Computed values

* Ta4SrO11 [#182]: r²SCAN valence-band separation E_v1 − E_v2 0.00 eV
* C12H10Br2N2 [P21/c]: r2SCAN+rVV10 valence-band separation E_v1 − E_v2 0.00 eV
* Sr2MgO2Cl2 [I4/mmm]: r²SCAN valence-band separation E_v1 − E_v2 0.48 eV
* Er2NdTl3S6 [#12]: r2SCAN+rVV10 valence-band separation E_v1 − E_v2 1.04 eV
* delafossite-type CuNdO2: r²SCAN valence-band separation E_v1 − E_v2 0.00 eV
* barium zirconium borate [#148]: r²SCAN valence-band separation E_v1 − E_v2 0.03 eV
* Au2Cs2SeS [#38]: r2SCAN+rVV10 valence-band separation E_v1 − E_v2 1.17 eV
* AcAsO3 [#11]: r²SCAN valence-band separation E_v1 − E_v2 0.00 eV